{"compound": "IrNiSi₄", "space_group": "R3̄m, rhombohedral", "system": "Sb_Si (4-fold site), 1 of 16 replaced", "method": "HSE06", "remark": "doubtful: it includes the strain energy of another functional's geometry", "ΔE_sub [eV]": 1.69}
{"compound": "chalcopyrite MgSiAs2", "space_group": "I-42d", "system": "Sb substituting for Si, 1 in 16", "method": "PBEsol", "ΔE_sub [eV]": 1.49}
{"compound": "discandium trisulfide", "space_group": "Fddd, orthorhombic", "system": "Sb_Sc (site 1 of 2), 1 of 16 replaced", "method": "PBEsol", "ΔE_sub [eV]": 4.56}
{"compound": "NpOS", "space_group": "P4/nmm, tetragonal", "system": "As_S, 1 of 8 replaced", "method": "PET-OMat-S (machine-learned potential)", "ΔE_sub [eV]": 2.05}
{"compound": "HgZn2SSe2", "space_group": "Pm", "system": "Ga substituting for Zn (site 2 of 4), 1 in 8", "method": "TPSS", "remark": "doubtful: it includes the strain energy of another functional's geometry", "ΔE_sub [eV]": 0.87}
{"compound": "tetradymite-type Sb₂SeTe₂", "system": "As_Se, 1 of 13 replaced", "method": "r2SCAN+D3(BJ)", "ΔE_sub [eV]": 1.04}
{"compound": "LaMg₈Zn₄", "space_group": "I4/mmm, tetragonal", "system": "Al_Zn (site 1 of 2), 1 of 16 replaced", "method": "OFR2", "remark": "doubtful: it includes the strain energy of another functional's geometry", "ΔE_sub [eV]": -0.01}
{"compound": "gold", "space_group": "Fm3̄m, cubic", "system": "Hf_Au, 1 of 27 replaced", "method": "r2SCAN", "remark": "doubtful", "ΔE_sub [eV]": -1.48}
{"compound": "B1 indium monophosphide", "system": "Ca_In, 1 of 16 replaced", "method": "PET-OMAD-S (machine-learned potential)", "ΔE_sub [eV]": -1.67}
{"compound": "tetragonal strontium hafnium oxide", "system": "W_Hf, 1 of 6 replaced", "method": "WC", "remark": "doubtful: it includes the strain energy of another functional's geometry", "ΔE_sub [eV]": 5.66}
{"compound": "La2Au3Cu", "space_group": "Pmm2", "system": "Ni substituting for Au (next to 3 Au), 1 in 12", "method": "MACE-MPA-0 (machine-learned potential)", "ΔE_sub [eV]": 0.92}
{"compound": "hafnium germanate", "space_group": "C2/c, monoclinic", "system": "Bi_Hf, 1 of 4 replaced", "method": "PET-OMat-S (machine-learned potential)", "ΔE_sub [eV]": 8.34}